Computed values

Formula; Symmetry; Functional; Result
Pt4MoV; Pmmm, no. 47; r²SCAN; absolute local spin moment on V including SOC 1.12 μB
KLi2ScCl6; R3; r²SCAN; "in-plane (ab) hole effective mass 8.8 m_e; effective mass of holes in the c direction 12 m_e"
RhCu5Al6; Cmmm; r²SCAN; "average atomic basin volume of rhodium from Bader analysis 25.1 Å^3; average atomic basin volume of copper from Bader analysis 17.4 Å^3; average atomic basin volume of aluminum from Bader analysis 7.2 Å^3"
Sr5Ge2P6; Pbam, no. 55; r2SCAN + spin-orbit coupling; r2SCAN Eg w/ SOC 0.29 eV
Au5Ca4Si2; P2/m, no. 10; r²SCAN; calculated bandgap 0.00 eV
LaCm2N3; C2/m; r²SCAN; ΔEf -1.54 eV/atom
Ba2AlSbAs; P21/m; r2SCAN+rVV10; "intraband plasma frequency 2.29 eV; r.m.s. Fermi speed 4.49 ×10⁵ m/s; interconnect figure of merit ρλ 44.2 ×10⁻¹⁶ Ω m²; ħω_p,min 0.96 eV; ωp,max 3.67 eV; resistivity–mean free path product along the best axis 17.7 ×10⁻¹⁶ Ω m²"
PtCuSe3; C2/m, no. 12; r²SCAN; "interband contribution to ε2 at 3 eV 14; interband contribution to ε2 at 5 eV 4.5"
Ga2InRh2; P4/mbm, no. 127; r²SCAN; "Rh-4d N(EF) per eV per Rh atom 0.33; In-5s N(EF) per eV per In atom 0.064; In-5p N(EF) per eV per In atom 0.19; Ga-4s N(EF) per eV per Ga atom 0.029; Ga-4p N(EF) per eV per Ga atom 0.13"
Rh3NiCa2Ge4; P-4m2, no. 115; r²SCAN; "average atomic basin volume of calcium from Bader analysis 13.3 Å^3; average atomic basin volume of nickel from Bader analysis 15.0 Å^3; average atomic basin volume of rhodium from Bader analysis 21.3 Å^3; average atomic basin volume of germanium from Bader analysis 17.5 Å^3"
FeMnTe4; P2/m, no. 10; HSE06; calculated bandgap 0.00 eV
Rb3Mg2MnCl9; P-3m1; r2SCAN + spin-orbit coupling; "magneto-crystalline anisotropy energy density K_MCA 0.0031 MJ/m³; magneto-crystalline anisotropy energy E_MCA 0.0073 meV per magnetic atom"
SnGa4Ba2Ge3; P-4m2, no. 115; r²SCAN; "intraband plasma frequency 5.44 eV; r.m.s. Fermi speed 9.13 ×10⁵ m/s; interconnect figure of merit ρλ 17.0 ×10⁻¹⁶ Ω m²; ħω_p,min 1.48 eV; ωp,max 6.58 eV; resistivity–mean free path product along the best axis 11.9 ×10⁻¹⁶ Ω m²"
Mg3NaRb4F12; Im-3m, no. 229; r²SCAN; "number of electrons in occupied 4p states per Rb atom 6.0; centre of gravity of the occupied Rb 4p states with respect to the Fermi energy -6.37 eV; number of electrons in occupied 2p states per F atom 5.8; centre of gravity of the occupied F 2p states with respect to the Fermi energy -0.97 eV"
Ba8As3PBr4; R-3m, no. 166; r2SCAN+rVV10; VB1–VB2 splitting 0.00 eV
Ba2H3I; P-3m1; r²SCAN; "pressure derivative of the band gap -23.0 meV/GPa; calculated dE_g/d ln V 0.67 eV; calculated rate of change of the minimum vertical gap with the natural logarithm of volume -0.42 eV; bulk modulus of elasticity 29.2 GPa"